Q: What does RPBE give for the FCC Rh (111)/BCC Ta (110) (7 atomic layers)/FCC Rh (111) stack (written from the bottom layer up, lattice-matched with 11:9:11 surface cells, strains up to 0.4%, close-packed rows misoriented by 5° at the lower interface and 5° at the upper, upper lead in the same crystal orientation as the lower) (remark: the same calculation in r2SCAN missed its lab check; an idealized interface)?
A: The adhesion energy of the Ta/upper Rh interface is 4.78 J/m².

Task: estimate the DFT-r2SCAN result for the coincidence interface of IrAl(110) with O-terminated α-quartz SiO2(0001) (matched at 10:6 surface cells, rotated by 0°, SiO2 strained by 1.4% and -0.6%) (remark: this method missed its lab check; an idealized interface; a lower structure may exist; the partner has distorted; the bare oxygen-rich face may have a lower form).
Answer: interfacial adhesion energy 5.23 J/m² and W_sep, each face keeping its interfacial atoms 6.38 J/m²

Q: What does RPBE give for the hcp Ru(0001) / bcc Mo(110) junction (the lowest in energy of 3 small samples, listed from the bottom up, matched at 15:14 surface cells, strained by up to 1.4%, each crystal's close-packed rows turned from the last one's by 11°, with about 25% of the atoms exchanged at random between the two interfacial planes) (remark: the same calculation in r2SCAN missed its lab check; the mixing is imposed, and needn't be stable)?
A: The work of adhesion (WoA) at the bottom Ru/top Mo interface, incl. demixing energy is 4.22 J/m².

Task: estimate the DFT-r2SCAN result for the fcc Ir(111)/hcp Ti(0001)/fcc Ir(111) junction with 2 atomic layers of Ti (written from the bottom layer up, lattice-matched with 16:13:16 surface cells, strains up to 1.8%, close-packed rows misoriented by 14° at the lower interface and 14° at the upper, upper lead in the same crystal orientation as the lower) (remark: this method missed its lab check; an idealized interface; a layer is distorted or partly rebuilt; a lower structure may exist).
Answer: work of adhesion (between the lower Ir and the Ti) 5.45 J/m² and adhesion energy of the Ti/upper Ir interface 5.60 J/m²

Task: estimate the DFT-PBEsol result for the fcc Cu(111) / 2 atomic planes of bcc Ta(110) / fcc Cu(111) junction (listed from the bottom up, matched at 14:10:14 surface cells, strained by up to 2.1%, each crystal's close-packed rows turned from the last one's by 9° then 9°, the two leads twinned) (remark: the same calculation in r2SCAN missed its lab check; an idealized interface).
Answer: adhesion energy of the Ta/upper Cu interface 3.63 J/m²

Task: estimate the DFT-r2SCAN result for the bcc Mo(110) / D022 Al3V(112) junction (listed from the bottom up, matched at 11:3 surface cells, strained by up to 0.7%, each crystal's close-packed rows turned from the last one's by 18°) (remark: this method missed its lab check; an idealized interface).
Answer: Wad (Al3V on Mo) 3.68 J/m²

Task: estimate the RPBE result for the coincidence interface of Si-terminated NiSi2(111) with Ta-terminated WC-type TaN(0001) (7:12 surface unit cells, twist angle 10.9°, in-plane strain in TaN of -1% and -1%) (remark: the same calculation in r2SCAN missed its lab check; an idealized interface).
Answer: interfacial adhesion energy 3.01 J/m² and W_sep, each face keeping its interfacial atoms 3.01 J/m²

Task: estimate the RPBE result for the hcp Ru(0001) / D023 Al3Zr(114) junction (listed bottom to top, common cell with 28:3 surface unit cells, peak strain 1.1%, successive crystals' close-packed directions rotated 13°) (remark: the same calculation in r2SCAN missed its lab check; an idealized interface).
Answer: Wad (Al3Zr on Ru) 3.26 J/m²

Task: estimate the DFT-PBEsol result for the CsCl-type RuAl(110) / 4 atomic planes of hcp Ti(0001) / CsCl-type RuAl(110) junction (listed from the bottom up, matched at 6:10:6 surface cells, strained by up to 1.1%, each crystal's close-packed rows turned from the last one's by 19° then 19°) (remark: the same calculation in r2SCAN missed its lab check; an idealized interface).
Answer: W_adh between Ti and the upper RuAl slab 4.77 J/m²

Task: estimate the DFT-PBEsol result for the fcc Cu(111) / D513 Cu2Al3(11-20) junction (listed from the bottom up, matched at 20:3 surface cells, strained by up to 1.6%, each crystal's close-packed rows turned from the last one's by 13°) (remark: the same calculation in r2SCAN missed its lab check; an idealized interface).
Answer: Wad (Cu2Al3 on Cu) 2.64 J/m²

Q: What does DFT-r2SCAN give for the L12 Al3Sc(111) / 2 atomic planes of rock-salt TiN(001) / L12 Al3Sc(111) junction (listed from the bottom up, matched at 3:10:3 surface cells, strained by up to 2.3%, close-packed rows parallel, the two leads aligned) (remark: this method missed its lab check; an idealized interface)?
A: The Wa, TiN/overlying Al3Sc interface is 1.25 J/m².

Q: What does DFT-PBEsol give for the IrAl(110) (CsCl-type) / TiN(111) (rock-salt, 7 atomic layers, Ti-terminated) / IrAl(110) (CsCl-type) stack (layers named in order from the bottom, domain matching 6:10:6 in surface cells, strain within 1.3%, close-packed rows offset in azimuth by 19° then 19° relative to the preceding layer) (remark: the same calculation in r2SCAN missed its lab check; an idealized interface)?
A: The Wa, TiN/overlying IrAl interface is 4.30 J/m².

Q: What does RPBE give for the bcc Mo/CsCl-type NiAl interface with contact planes Mo(110)//NiAl(110) (listed bottom to top, common cell with 15:9 surface unit cells, peak strain 1.3%, successive crystals' close-packed directions rotated 23°) (remark: the same calculation in r2SCAN missed its lab check; an idealized interface)?
A: The Wad (NiAl on Mo) is 2.97 J/m².

Q: What does DFT-r2SCAN give for the fcc Cu(111) / 4 atomic planes of Mo2N (fcc metal with ordered N in half of its octahedral holes)(001) / fcc Cu(111) junction (layers given from bottom to top, coincidence supercell of 10:3:10 surface cells, strain ≤ 2%, close-packed directions rotated by 14° then 14° from one crystal to the next, leads in twin orientation) (remark: this method missed its lab check; an idealized interface)?
A: The interface work of adhesion, Mo2N/top Cu is 2.37 J/m².

Q: What does r²SCAN+rVV10 give for the coincidence interface of Mo(110) with N-terminated WC-type TaN(0001) (15:14 surface unit cells, twist angle 0.4°, in-plane strain in TaN of 1.4% and -0.7%) (remark: the same calculation in r2SCAN missed its lab check; an idealized interface; its electronic or magnetic state is unsure; the parted face is only metastable)?
A: The interfacial adhesion energy is 6.03 J/m² and the W_sep, each face keeping its interfacial atoms is 6.50 J/m².

Q: What does RPBE give for the CsCl-type RuAl(110) / L12 Al3Sc(111) junction (listed bottom to top, common cell with 12:5 surface unit cells, peak strain 1.6%, successive crystals' close-packed directions rotated 19°) (remark: the same calculation in r2SCAN missed its lab check; an idealized interface)?
A: The Al3Sc-on-RuAl work of adhesion is 2.80 J/m².

Task: estimate the DFT-PBEsol result for the fcc Ir(111) / L10 TiAl(101) junction (listed from the bottom up, matched at 4:2 surface cells, strained by up to 2.5%, close-packed rows parallel) (remark: the same calculation in r2SCAN missed its lab check; an idealized interface).
Answer: Wad (TiAl on Ir) 5.78 J/m²

Q: What does rev-vdW-DF2 give for the coincidence interface of B20 CoSi(001) with two sheets of graphene (matched at 4:15 surface cells, rotated by 15°, graphene strained by 0.8% and -3%) (remark: the same calculation in r2SCAN missed its lab check; an idealized interface; the interface was relaxed in a higher electronic state; its electronic or magnetic state is unsure)?
A: The interfacial adhesion energy is 0.42 J/m².

Task: estimate the DFT-r2SCAN result for the fcc Cu(001) / 4 atomic planes of rock-salt TiN(001) / fcc Cu(001) junction (layers named in order from the bottom, domain matching 13:10:13 in surface cells, strain within 2.4%, close-packed rows offset in azimuth by 15° then 15° relative to the preceding layer) (remark: this method missed its lab check; an idealized interface).
Answer: interface work of adhesion, TiN/top Cu 1.29 J/m²

Q: What does DFT-PBEsol give for the fcc Cu(001) / Si-terminated C11b MoSi2(001) junction (listed bottom to top, common cell with 8:5 surface unit cells, peak strain 0.1%, successive crystals' close-packed directions rotated 18°) (remark: the same calculation in r2SCAN missed its lab check; an idealized interface)?
A: The Wad (MoSi2 on Cu) is 3.17 J/m².

Task: estimate the RPBE result for the bcc W(110) / 3 atomic planes of N-terminated rock-salt TiN(111) / fcc Cu(111) junction (layers named in order from the bottom, domain matching 10:9:12 in surface cells, strain within 2.2%, close-packed rows offset in azimuth by 0° then 29° relative to the preceding layer) (remark: the same calculation in r2SCAN missed its lab check; an idealized interface).
Answer: work of adhesion (W_adh) of the TiN interlayer to the lower W 6.78 J/m² and interface work of adhesion, TiN/top Cu 0.94 J/m²

Q: What does DFT-PBEsol give for the fcc Rh(111) / 6 atomic planes of Ta-terminated anti-CdI2-type Ta2N(0001) / fcc Rh(111) junction (written from the bottom layer up, lattice-matched with 4:3:4 surface cells, strains up to 0.6%, close-packed rows misoriented by 30° at the lower interface and 30° at the upper, upper lead in the same crystal orientation as the lower) (remark: the same calculation in r2SCAN missed its lab check; an idealized interface)?
A: The interface work of adhesion, Ta2N/top Rh is 5.93 J/m².

Task: estimate the DFT-PBEsol result for the bcc Mo(110) / Sc-terminated CrB-type ScSi(010) junction (bottom → top, 12:6 surface cells, ε_max = 1.7%, close-packed rows ∥) (remark: the same calculation in r2SCAN missed its lab check; an idealized interface).
Answer: Wad (ScSi on Mo) 2.84 J/m²

Q: What does RPBE give for the coincidence interface of Cu(111) with Ti(0001) (4:3 lattice match, 30° rotation, strains of -0.6% and -0.6% in Ti) (remark: the same calculation in r2SCAN missed its lab check; an idealized interface)?
A: The interfacial adhesion energy is 2.74 J/m².

Task: estimate the RPBE result for the bcc Mo(110) / C2/m CuAl(010) junction (listed bottom to top, common cell with 19:2 surface unit cells, peak strain 0.6%, successive crystals' close-packed directions rotated 2°) (remark: the same calculation in r2SCAN missed its lab check; an idealized interface).
Answer: Wad (CuAl on Mo) 2.98 J/m²

Task: estimate the RPBE result for the FCC Cu(111)–HCP Ru(0001) contact (listed bottom to top, common cell with 16:13 surface unit cells, peak strain 1.9%, successive crystals' close-packed directions rotated 14°) (remark: the same calculation in r2SCAN missed its lab check; an idealized interface).
Answer: interfacial work of adhesion, Ru overlayer on Cu 2.65 J/m²

Q: What does DFT-r2SCAN give for the coincidence interface of Cu(111) with Ta-terminated WC-type TaN(0001) (4:3 surface unit cells, twist angle 30°, in-plane strain in TaN of -0.6% and -0.6%) (remark: this method missed its lab check; an idealized interface)?
A: The interfacial adhesion energy is 3.86 J/m².

Task: estimate the RPBE result for the bcc Mo(110) / I4/mmm Pt2Si(112) junction (listed bottom to top, common cell with 6:2 surface unit cells, peak strain 2.9%, successive crystals' close-packed directions rotated 16°) (remark: the same calculation in r2SCAN missed its lab check; an idealized interface).
Answer: Wad (Pt2Si on Mo) 2.99 J/m²

Task: estimate the DFT-r2SCAN result for the fcc Cu(111) / L10 TiAl(101) junction (listed bottom to top, common cell with 18:7 surface unit cells, peak strain 1%, successive crystals' close-packed directions rotated 19°) (remark: this method missed its lab check; an idealized interface).
Answer: Wad (TiAl on Cu) 2.80 J/m²

Q: What does RPBE give for the bcc Mo(110) / D022 Al3Hf(112) junction (bottom → top, 12:3 surface cells, ε_max = 0.8%, close-packed rows ∥) (remark: the same calculation in r2SCAN missed its lab check; an idealized interface)?
A: The Wad (Al3Hf on Mo) is 3.56 J/m².

Task: estimate the DFT-r2SCAN result for the fcc Ir(111) / 7 atomic planes of bcc Ta(110) / fcc Ir(111) junction (listed from the bottom up, matched at 6:5:6 surface cells, strained by up to 0.9%, each crystal's close-packed rows turned from the last one's by 19° then 19°, the two leads twinned) (remark: this method missed its lab check; an idealized interface).
Answer: adhesion energy of the Ta/upper Ir interface 5.70 J/m²

Task: estimate the DFT-r2SCAN result for the bcc Mo(110) / 4 atomic planes of hcp Ti(0001) / hcp Ru(0001) junction (listed from the bottom up, matched at 11:10:12 surface cells, strained by up to 3.6%, each crystal's close-packed rows turned from the last one's by 0° then 28°) (remark: this method missed its lab check; an idealized interface).
Answer: work of adhesion (between the lower Mo and the Ti) 4.72 J/m² and adhesion energy of the Ti/upper Ru interface 5.09 J/m²